Computed values

rev-vdW-DF2 run on reaction Nb(CH3)3Cl2(g) + 3 SiH3N(CH3)2(g) → NbSi2(s) + 3 CH3NCH2(g) + SiCl2(g) + 9/2 H2(g) + 3 CH4(g) (remark: this method missed its lab check, putting depositions too far uphill) finished: electronic energy of reaction = 0.96 eV, ΔG_rxn (200 °C, each gas at 1 bar) = -3.78 eV, ΔG_rxn (300 °C, each gas at 1 bar) = -4.66 eV, ΔG_rxn (400 °C, each gas at 1 bar) = -5.54 eV
rev-vdW-DF2 run on reaction 3 Ir(CH2CHCH2)3(g) + 5 SiH3N(CH3)2(g) → Ir3Si5(s) + 32/3 CH3CHCH2(g) + 5 HCN(g) + 21/2 H2(g) (remark: this method missed its lab check, putting depositions too far uphill) finished: electronic energy of reaction = 0.07 eV, ΔG_rxn (200 °C, each gas at 1 bar) = -14.17 eV, ΔG_rxn (300 °C, each gas at 1 bar) = -16.79 eV, ΔG_rxn (400 °C, each gas at 1 bar) = -19.40 eV
rev-vdW-DF2 run on reaction 2 IrAl(s) + IrF6(g) → 2 AlF3(s) + 3 Ir(s) (remark: this method missed its lab check, putting depositions too far uphill) finished: electronic energy of reaction = -15.41 eV, ΔG_rxn (200 °C, each gas at 1 bar) = -14.24 eV, ΔG_rxn (300 °C, each gas at 1 bar) = -14.01 eV, ΔG_rxn (400 °C, each gas at 1 bar) = -13.79 eV
RPBE//rev-vdW-DF2 run on reaction Ir(CH2CHCHCH2)Cp(g) + 9 HCOOH(g) → Ir(s) + 18 CO(g) + 29/2 H2(g) (remark: this method missed its lab check, putting depositions too far uphill) finished: electronic energy of reaction = 17.49 eV, ΔG_rxn (200 °C, each gas at 1 bar) = -1.16 eV, ΔG_rxn (300 °C, each gas at 1 bar) = -4.26 eV, ΔG_rxn (400 °C, each gas at 1 bar) = -7.39 eV
optB88-vdW//rev-vdW-DF2 run on the reaction Ru(C6H6)(tmm)(g) + 17/6 chd(g) → Ru(s) + 23/6 C6H6(g) + 2 C2H4(g) + 11/6 H2(g), chd: 1,3-cyclohexadiene, tmm: trimethylenemethane (remark: this method missed its lab check, putting depositions too far uphill) finished: electronic energy of reaction = -1.93 eV, ΔG_rxn (200 °C, each gas at 1 bar) = -4.87 eV, ΔG_rxn (300 °C, each gas at 1 bar) = -5.38 eV, ΔG_rxn (400 °C, each gas at 1 bar) = -5.90 eV
rev-vdW-DF2 run on reaction Mo(PhEt)2(g) + 16 HCOOH(g) → Mo(s) + 32 CO(g) + 26 H2(g), PhEt: ethylbenzene (remark: this method missed its lab check, putting depositions too far uphill) finished: electronic energy of reaction = 40.22 eV, ΔG_rxn (200 °C, each gas at 1 bar) = 6.08 eV, ΔG_rxn (300 °C, each gas at 1 bar) = 0.39 eV, ΔG_rxn (400 °C, each gas at 1 bar) = -5.34 eV
RPBE//rev-vdW-DF2 run on reaction NiCp(NO)(g) + 7/2 SiH2I2(g) → NiSi2(s) + CpH(g) + 3/2 SiI2(g) + 1/2 N2(g) + H2O(g) + 4 HI(g) (remark: this method missed its lab check, putting depositions too far uphill) finished: electronic energy of reaction = 1.00 eV, ΔG_rxn (200 °C, each gas at 1 bar) = -1.28 eV, ΔG_rxn (300 °C, each gas at 1 bar) = -1.74 eV, ΔG_rxn (400 °C, each gas at 1 bar) = -2.20 eV
RPBE//rev-vdW-DF2 run on the reaction 40/13 Al3Ta(s) + TaCp(CO)4(g) → 4/3 Al2O3(s) + 1.641 Al4C3(s) + 53/13 TaC(s) + 5/2 H2(g) (remark: this method missed its lab check, putting depositions too far uphill) finished: electronic energy of reaction = -13.21 eV, ΔG_rxn (200 °C, each gas at 1 bar) = -13.59 eV, ΔG_rxn (300 °C, each gas at 1 bar) = -13.51 eV, ΔG_rxn (400 °C, each gas at 1 bar) = -13.45 eV
optB88-vdW//rev-vdW-DF2 run on reaction [CuCl]4(g) → 4 CuCl(s) (remark: this method missed its lab check, putting depositions too far uphill) finished: electronic energy of reaction = -1.43 eV, ΔG_rxn (200 °C, each gas at 1 bar) = -0.63 eV, ΔG_rxn (300 °C, each gas at 1 bar) = -0.48 eV, ΔG_rxn (400 °C, each gas at 1 bar) = -0.33 eV
optB88-vdW//rev-vdW-DF2 run on the reaction RhCp(CO)2(g) + 2 Al(CH3)3(g) → RhAl(s) + AlCp(g) + 2/3 CH2CHCCH(g) + 2 CO(g) + H2(g) + 10/3 CH4(g) (remark: this method missed its lab check, putting depositions too far uphill) finished: electronic energy of reaction = 0.62 eV, ΔG_rxn (200 °C, each gas at 1 bar) = -2.23 eV, ΔG_rxn (300 °C, each gas at 1 bar) = -2.76 eV, ΔG_rxn (400 °C, each gas at 1 bar) = -3.28 eV
rev-vdW-DF2 run on reaction Ti(N(CH3)2)4(g) + Al(CH3)3(g) → TiAl(s) + 4 HCN(g) + 1/2 H2(g) + 7 CH4(g) (remark: this method missed its lab check, putting depositions too far uphill) finished: electronic energy of reaction = 4.20 eV, ΔG_rxn (200 °C, each gas at 1 bar) = -2.56 eV, ΔG_rxn (300 °C, each gas at 1 bar) = -3.81 eV, ΔG_rxn (400 °C, each gas at 1 bar) = -5.05 eV
r²SCAN+rVV10//rev-vdW-DF2 run on reaction 11 Al(CH3CH(CH2)CH3)3(g) + 2 Rh(C2H4)2Cp(g) → Rh2Al9(s) + 2 AlCp(g) + 33 CH3C(CH2)CH3(g) + 4 C2H4(g) + 33/2 H2(g) (remark: this method missed its lab check, putting depositions too far uphill) finished: electronic energy of reaction = 23.04 eV, ΔG_rxn (200 °C, each gas at 1 bar) = -11.82 eV, ΔG_rxn (300 °C, each gas at 1 bar) = -18.03 eV, ΔG_rxn (400 °C, each gas at 1 bar) = -24.26 eV